DFT results

r2SCAN+rVV10//rev-vdW-DF2 gives the reaction Al(CH3CH(CH2)CH3)3* → Al(CH3CH(CH2)CH3)2* + CH3CH(CH2)CH3* on Al/Ni-terminated NiAl(110) precovered with 1.2 iPr-amd per nm² (1.64 nm² cell, iPr-amd: N,N'-diisopropylacetamidinate) (remark: the same calculation in rev-vdW-DF2 missed its lab check on clean surfaces' barriers; getting through the layer probably has a higher barrier) a transition-state energy referenced to the vapor-phase reactant of -0.40 eV.

r2SCAN+rVV10//rev-vdW-DF2 predicts that the reaction TiI4* → TiI3* + I* on Al-terminated Al3Ti(110) precovered with 17.1 Al per nm² (1.4 nm² cell) (remark: the same calculation in rev-vdW-DF2 missed its lab check on clean surfaces' barriers; the saddle has no imaginary mode on a rigid slab) has a transition-state energy referenced to the vapor-phase reactant of -1.83 eV and a transition-state destabilisation relative to the clean surface, both energies referenced to the gas (positive = less stable) of 0.80 eV.

r2SCAN+rVV10//rev-vdW-DF2 gives the reaction chd* → cyclo[CH2CHCHCHCHCH]* + H* on Mo(110) precovered with 2.7 CH2CHCH2 per nm² (1.12 nm² cell, chd: 1,3-cyclohexadiene) (remark: the same calculation in rev-vdW-DF2 missed its lab check on clean surfaces' barriers; the layer rearranges into a higher form than its reference, and a lower one may exist; any barrier to entering the layer is left out) a transition-state energy referenced to the vapor-phase reactant of -1.86 eV.

RPBE//rev-vdW-DF2 predicts that CH3CH(CH3)OH* decomposition to CH3CH(CH2)OH* + H* over Ir(111) in the presence of coadsorbed ethylcyclopentadienyl (EtCp) at 1.9 nm⁻² (slab cell with a surface area of 1.61 nm²) (remark: any barrier to entering the layer is left out) has a transition-state energy referenced to the vapor-phase reactant of 1.47 eV.

RPBE//rev-vdW-DF2 gives the reaction Si2H6* → 2 SiH3* on Si-terminated tetragonal MoSi2(112) precovered with 3.6 (Cp) per nm² (slab cell with a surface area of 1.65 nm²) (remark: the barrier may be too high, as the path starts above the reactants' lowest state; the layer rearranges into a higher form than its reference, and a lower one may exist; the search may have missed a lower arrangement of the layer) a transition-state energy referenced to the vapor-phase reactant of 2.78 eV.

r2SCAN+rVV10//rev-vdW-DF2 predicts that the reaction Sc(acac)3* → Sc(CH3C(O)CHC(CH2)O)(acac)2* + H* on Al/Sc-terminated Al3Sc(111) precovered with 3.4 C2H5 per nm² (2.03 nm² cell, acac: acetylacetonate) (remark: the same calculation in rev-vdW-DF2 missed its lab check on clean surfaces' barriers; any barrier to entering the layer is left out) has a transition-state energy referenced to the vapor-phase reactant of -0.35 eV.

r2SCAN+rVV10//rev-vdW-DF2 predicts that dissociation of adsorbed SiH2I2 into SiHI2* and H* on Si-terminated NiSi2(111) bearing 5.2 CH2CHCH2 per nm² (slab cell with a surface area of 1.15 nm²) (remark: the same calculation in rev-vdW-DF2 missed its lab check on clean surfaces' barriers; the layer has a lower arrangement that the search missed; the surface itself rearranges; the search may have missed a lower arrangement of the layer; the barrier may be too low, as DFT didn't follow the whole path) has a transition-state energy referenced to the vapor-phase reactant of 0.66 eV.

rev-vdW-DF2 predicts that the surface reaction CH3CH2I_ads → CH2CH2I_ads + H_ads on Ru(0001) with 9.8 × 10¹⁴ cm⁻² of preadsorbed CO (slab cell with a surface area of 1.02 nm²) (remark: this method missed its lab check on clean surfaces' barriers; any barrier to entering the layer is left out; only an estimate, as no saddle converged; further bonds break past the saddle) has a transition-state energy referenced to the vapor-phase reactant of -0.24 eV.

optB88-vdW//rev-vdW-DF2 gives the reaction Rh(Me-amd)(CO)2* → Rh(CH3NC(CH3)NCH2)(CO)2* + H* on Rh(111) precovered with 10.2 Si per nm² (1.57 nm² cell, Me-amd: N,N'-dimethylacetamidinate) (remark: the same calculation in rev-vdW-DF2 missed its lab check on clean surfaces' barriers) a transition-state energy referenced to the vapor-phase reactant of -2.07 eV.

rev-vdW-DF2 gives the reaction SiH2Cl2* → SiH2Cl* + Cl* on Si-terminated TaSi2(10-12) precovered with 17.7 Ta per nm² (1.53 nm² cell) (remark: this method missed its lab check on clean surfaces' barriers; the layer has a lower arrangement that the search missed; the surface itself rearranges; further bonds break past the saddle) a transition-state energy referenced to the vapor-phase reactant of -3.50 eV.

rev-vdW-DF2 predicts that CO2(ads) → CO(ads) + O(ads) over CO-precovered (8.6 per nm²) Ni/Si-terminated NiSi(111) (slab cell with a surface area of 1.16 nm²) (remark: this method missed its lab check on clean surfaces' barriers; any barrier to entering the layer is left out) has a transition-state energy referenced to the vapor-phase reactant of 0.01 eV.

rev-vdW-DF2 predicts that dissociation of adsorbed MoF6 into MoF5* and F* on Si-terminated Mo3Si(110) bearing 3.0 N(CH3)2 per nm² (slab cell with a surface area of 1.35 nm²) (remark: this method missed its lab check on clean surfaces' barriers; the layer rearranges into a higher form than its reference, and a lower one may exist; any barrier to entering the layer is left out) has a transition-state energy referenced to the vapor-phase reactant of -1.33 eV.

RPBE//rev-vdW-DF2 predicts that the reaction Al(CH3)2Cl* → Al(CH3)2* + Cl* on Al/Rh-terminated RhAl(110) precovered with 3.0 PF3 per nm² (1.01 nm² cell) (remark: the saddle has no imaginary mode on a rigid slab) has a transition-state energy referenced to the vapor-phase reactant of 0.37 eV and a transition-state destabilisation relative to the clean surface, both energies referenced to the gas (positive = less stable) of 0.79 eV.

RPBE//rev-vdW-DF2 predicts that iodine transfer to the surface (SiH2I2* → SiH2I* + I*) on tetragonal WSi2(112) with Si termination and an initial I adatom density of 5.6 nm⁻² (slab cell with a surface area of 1.24 nm²) (remark: the layer has a lower arrangement that the search missed; the surface itself rearranges; the layer rearranges into a higher form than its reference, and a lower one may exist; may include a further rebuilding of the surface) has a transition-state energy referenced to the vapor-phase reactant of 3.27 eV and a transition-state destabilisation relative to the clean surface, both energies referenced to the gas (positive = less stable) of 2.76 eV.

RPBE//rev-vdW-DF2 predicts that the reaction Pt(CH3)3(Cp)* → Pt(cyclo[CCHCHCHCH])(CH3)3* + H* on Si-terminated PtSi(011) (axes b < a < c) precovered with 3.8 CH3 per nm² (slab cell with a surface area of 1.58 nm²) has a transition-state energy referenced to the vapor-phase reactant of 1.51 eV.

optB88-vdW//rev-vdW-DF2 predicts that H abstraction from adsorbed Cu(acac)2, giving Cu(CH3C(O)CHC(CH2)O)(acac)* and H*, on θ-CuAl2(001) (Al termination) bearing a CH3CH(CH2)CH3 precoverage of 1.6 nm⁻² (1.83 nm² cell, acac: acetylacetonate) (remark: the same calculation in rev-vdW-DF2 missed its lab check on clean surfaces' barriers; the surface itself rearranges; counts from the reactant's rearranged layer) has a transition-state energy referenced to the vapor-phase reactant of -4.40 eV.

optB88-vdW//rev-vdW-DF2 predicts that the reaction HCl* → Cl* + H* on Si-terminated CoSi2(111) precovered with 9.9 Cl per nm² (slab cell with a surface area of 1.12 nm²) (remark: the same calculation in rev-vdW-DF2 missed its lab check on clean surfaces' barriers; the layer has a lower arrangement that the search missed; the surface itself rearranges; counts from the reactant's rearranged layer; may include a further rebuilding of the surface) has a transition-state energy referenced to the vapor-phase reactant of 0.89 eV and a transition-state destabilisation relative to the clean surface, both energies referenced to the gas (positive = less stable) of 0.87 eV.

r2SCAN+rVV10//rev-vdW-DF2 gives the reaction Cu(hfac)(cod)* → Cu(CF3C(O)CC(CF3)O)(cod)* + H* on Al/Cu-terminated η2-CuAl(001) (axes b < c < a) (cod: 1,5-cyclooctadiene, hfac: hexafluoroacetylacetonate) (remark: the same calculation in rev-vdW-DF2 missed its lab check; it probably has a faster way to split) a transition-state energy referenced to the vapor-phase reactant of -1.08 eV.

RPBE//rev-vdW-DF2 gives the reaction Ni(CH2CHCH2)(Cp)* → Ni(CH2CCH2)(Cp)* + H* on Ni-terminated δ-Ni2Si(100) (axes b < a < c) precovered with 4.8 I per nm² (1.05 nm² cell) (remark: the barrier may be too high, as the path starts above the reactants' lowest state; the layer rearranges into a higher form than its reference, and a lower one may exist; a lower path may have been missed; any barrier to entering the layer is left out) a transition-state energy referenced to the vapor-phase reactant of 1.98 eV.

RPBE//rev-vdW-DF2 predicts that the reaction Ru(acac)2(CO)2* → Ru(CH3C(O)CC(CH3)O)(acac)(CO)2* + H* on Al-terminated RuAl(100) precovered with 11.2 H per nm² (1.61 nm² cell, acac: acetylacetonate) (remark: the barrier may be far too high, as the path may not begin at the reactant's lowest pose; any barrier to entering the layer is left out) has a transition-state energy referenced to the vapor-phase reactant of -0.35 eV.

optB88-vdW//rev-vdW-DF2 gives the reaction AlH2(Cp)* → AlH(Cp)* + H* on Al-terminated Ni2Al3(10-11) (remark: the same calculation in rev-vdW-DF2 missed its lab check) a transition-state energy referenced to the vapor-phase reactant of -1.84 eV.

rev-vdW-DF2 predicts that the reaction SiI2* → SiI* + I* on Si-terminated NbSi2(10-12) precovered with 15.6 Si per nm² (1.53 nm² cell) (remark: this method missed its lab check on clean surfaces' barriers; the layer has a lower arrangement that the search missed; the surface itself rearranges; the layer is metastable) has a transition-state energy referenced to the vapor-phase reactant of -2.47 eV.

rev-vdW-DF2 gives the reaction TiCpCl3* → TiCpCl2* + Cl* on Si-terminated C54-TiSi2(111) precovered with 5.1 I per nm² (slab cell with a surface area of 1.36 nm²) (remark: this method missed its lab check on clean surfaces' barriers; any barrier to entering the layer is left out) a transition-state energy referenced to the vapor-phase reactant of -0.01 eV.

r2SCAN+rVV10//rev-vdW-DF2 predicts that the reaction CoH(PF3)4* → CoH(PF3)3* + PF3* on Co/Si-terminated CoSi(100) precovered with 5.1 CH3 per nm² (1.56 nm² cell) (remark: the same calculation in rev-vdW-DF2 missed its lab check on clean surfaces' barriers; only an estimate, as no saddle converged; the slab's lower magnetic state isn't used) has a transition-state energy referenced to the vapor-phase reactant of 1.04 eV.